First-principles data

polar orthorhombic (Pca21) Hf0.5Zr0.5O2 with Ce on 6.25% of the cation sites, coherently strained (111) film, -2% biaxial, disorder represented by one Hf15Zr15Ce2O64 quasirandom cell, single ferroelectric domain, 1-axis long, 3-axis parallel to the fluorite-referenced polarization; PBEsol (remark: not checked against measurements); elastic tensor component C44: 85 GPa; elastic tensor component C55: 89 GPa; elastic tensor component C66: 126 GPa